Computed values

tetragonal KAgSn3 in #107, (213)-oriented surface; r2SCAN+rVV10; surface energy per unit area: 0.59 J/m2
cubic strontium magnesium tungstate, (111)-oriented surface; DFT-r2SCAN; surface energy per unit area: 1.46 J/m2
cubic MgNi2Ga in #225, (110)-oriented surface, ISPIN = 1; DFT-r2SCAN; surface energy per unit area: 1.32 J/m2
Ag2CdSiTe4 in I-4, (101) surface; r2SCAN+rVV10; surface energy per unit area: 0.38 J/m2
orthorhombic ScNiGa2 in #63, (112)-oriented surface, ISPIN = 1; DFT-r2SCAN; surface energy per unit area: 1.57 J/m2
rhombohedral InSi6Te8 in #148, (0001)-oriented surface; r2SCAN+rVV10; surface energy per unit area: 0.16 J/m2
cubic diniobium carbide in #227, (100)-oriented surface; DFT-r2SCAN; surface energy per unit area: 2.22 J/m2
hexagonal TaMnGe in #189, (10-11)-oriented surface; DFT-r2SCAN; surface energy per unit area: 2.20 J/m2
tetragonal ordered Mg0.25Hg0.5Cd0.25Te in #121, (110)-oriented surface; r2SCAN+rVV10; surface energy per unit area: 0.33 J/m2
hexagonal HfRh6SiP3 in #174, (12-31)-oriented surface; DFT-r2SCAN; surface energy per unit area: 1.80 J/m2
monoclinic Mg7Zn16GeS24 in #6, (11-1)-oriented surface; DFT-r2SCAN; surface energy per unit area: 0.45 J/m2
monoclinic K2PbIn2O6 in #12, (001)-oriented surface; DFT-r2SCAN (remark: may be polar); surface energy per unit area: 1.54 J/m2
tetragonal Hf4GaP in #124, (111)-oriented surface; r2SCAN+rVV10; surface energy per unit area: 2.40 J/m2
cubic BaSrZnWO6 in #216, (111)-oriented surface; DFT-r2SCAN; surface energy per unit area: 1.04 J/m2
Mg15CrS16 in I4/mmm, (103) surface; DFT-r2SCAN; surface energy per unit area: 0.66 J/m2
cubic ordered In0.875Al0.125As in #216, (331)-oriented surface; r2SCAN+rVV10 (remark: may be polar); surface energy per unit area: 0.88 J/m2
trigonal InGeS3 in #162, (0001)-oriented surface; r2SCAN+rVV10; surface energy per unit area: 0.13 J/m2
orthorhombic ZnGaSnSb3 in #44, (013)-oriented surface; r2SCAN+rVV10; surface energy per unit area: 0.62 J/m2
Na3AuSe2 in R-3c, (11-20) surface; r2SCAN+rVV10; surface energy per unit area: 0.38 J/m2
tetragonal Zr4TaAl3 in #140, (110)-oriented surface; DFT-r2SCAN; surface energy per unit area: 1.93 J/m2
rhombohedral CdGa4Bi4S in #160, (10-11)-oriented surface; r2SCAN+rVV10; surface energy per unit area: 0.57 J/m2
monoclinic FeVTe3 in #11, (100)-oriented surface; r2SCAN+rVV10; surface energy per unit area: 0.18 J/m2
NaCaAlF6 in P321, (30-32) surface; DFT-r2SCAN; surface energy per unit area: 0.68 J/m2
cubic RuIr7 in #225, (111)-oriented surface; DFT-r2SCAN; surface energy per unit area: 2.59 J/m2